First-principles data

1. alpha-Al<sub>2</sub>O<sub>3</sub> (space group R-3c, #167), ruthenium at the aluminum position, charge +1, spin 1, about C1 symmetry, nucleus: O with 3 Al at 1.86 to 2.02 Å and 1 Ru at 1.95 Å, 1.95 Å from the atom with the most spin: PBEsol on HSE06 geometries (remark: the sign means little, as η is near 1) ¹⁷O nuclear quadrupole coupling e²Qq/h 3.49 MHz
2. zinc-blende GaP (space group F-43m), Pt on Ga's site, net spin 1 μB at charge 0 and 0 μB at charge -1: DFT-HSE06 (remark: the spin is unsure; a lower electronic state was found; such barriers missed their lab check, and real ones can be far lower) Marcus barrier height for electron trapping at the defect with charge 0 1.62 eV, E<sub>b</sub> (Marcus), hole capture, q = -1 0.59 eV